Computed values

At the r²SCAN level, Pt₆Cu₅B (Immm) shows a formation energy from the elements of -0.12 eV per atom.